Compound; Symmetry; System; Theory; Remark; Result
Bi2Te3-type In₂Te₃; R3̄m, #166; I on the Te site (6-fold site), substitution level 1/21; HSE06+D3(BJ); -; density of states within about 0.4 eV of the Fermi energy 0.156 states/eV per atom
LaRh₂Zn₅; Immm, #71; (010) facet, 7.5 Å slab; hybrid DFT (HSE06); -; calculated bandgap 0.0 eV
TiV₂MoN₄; P3m1, #156; Ta on the Mo site, substitution level 1/4; DFT (r2SCAN); -; "unit-cell parameter a 2.818 Å; cell parameter along the c axis 10.78 Å; average distance from the dopant site to its 6 nearest neighbors 2.143 Å; relative change in volume per atom 0.787 %"
CrSbS₃; Pnma, #62; (001) facet, 12.5 Å slab; mBEEF; doubtful: it includes the strain energy of another functional's geometry; surface energy 0.1 J/m^2